{"compound": "TiTaCN", "space_group": "R3m, rhombohedral", "method": "vdW-DF2", "density of states within about 0.2 eV of the Fermi level [states/eV per atom]": 0.353, "mean Fermi velocity [10⁵ m/s]": 6.224, "Drude plasma energy (mean over directions) [eV]": 6.517, "Drude plasma energy (in the basal plane) [eV]": 7.169, "Drude plasma energy (along c) [eV]": 4.962, "resistivity times mean free path, ρλ (mean over directions) [10⁻¹⁶ Ω m²]": 8.386}
{"compound": "Zn4ScCa", "space_group": "Pmmm, orthorhombic", "method": "vdW-DF2", "density of states within about 0.2 eV of the Fermi level [states/eV per atom]": 0.675}
{"compound": "Ba2MgIn3", "space_group": "Cm", "system": "at 2 GPa", "method": "r²SCAN+D3(BJ)-ATM", "density of states within about 0.2 eV of the Fermi level [states/eV per atom]": 0.489}
{"compound": "MgCaBa", "space_group": "I4mm, tetragonal", "method": "HSE06 hybrid DFT", "density of states within about 0.2 eV of the Fermi level [states/eV per atom]": 1.026, "mean Fermi velocity [10⁵ m/s]": 3.079}
{"compound": "Zn4WTi", "space_group": "P4/mmm, tetragonal", "method": "r2SCAN meta-GGA", "density of states within about 0.2 eV of the Fermi level [states/eV per atom]": 0.349, "Drude plasma energy (mean over directions) [eV]": 4.486, "Drude plasma energy (in the basal plane) [eV]": 5.143, "Drude plasma energy (along c) [eV]": 2.734, "resistivity times mean free path, ρλ (mean over directions) [10⁻¹⁶ Ω m²]": 15.87, "resistivity times mean free path, ρλ (in the basal plane) [10⁻¹⁶ Ω m²]": 12.17}
{"compound": "ordered Sn0.6Si0.4", "space_group": "R-3m, rhombohedral", "method": "DFT-LDA", "density of states within about 0.2 eV of the Fermi level [states/eV per atom]": 0.035}
{"compound": "W3MoN4", "space_group": "P3m1", "method": "vdW-DF2", "density of states within about 0.2 eV of the Fermi level [states/eV per atom]": 0.619}
{"compound": "fluorite-type CoSi2", "system": "+2% (111) biaxial strain, out-of-plane dimension fixed", "method": "DFT (PBEsol)", "density of states within about 0.2 eV of the Fermi level [states/eV per atom]": 0.362, "mean Fermi velocity [10⁵ m/s]": 7.174, "Drude plasma energy (mean over directions) [eV]": 6.270, "Drude plasma energy (in the basal plane) [eV]": 6.243, "Drude plasma energy (along c) [eV]": 6.323, "resistivity times mean free path, ρλ (mean over directions) [10⁻¹⁶ Ω m²]": 9.478, "lab value": "unstrained CoSi2 (Fm-3m): plasma energy 5.8 eV (optical)"}